| Crystal | Space group | Theory | Net moment [μB/atom] | lab value |
|---|---|---|---|---|
| CoNi2Cu | P4mm | GGA-PBE | 0.68 | - |
| inverse spinel iron(II,III) oxide | - | HSE06 | 0.57 | saturation moment per atom = 0.6 μB (0 K) |